Crystal; Symmetry; Functional; Remark; ΔH_mix relative to MoOCl4 (I4) and MoOI4 (I4) [meV atom⁻¹]
Cl2I2MoO; P1; vdW-DF-C09; doubtful: the cell and its end members may not have kept one structure; 1.810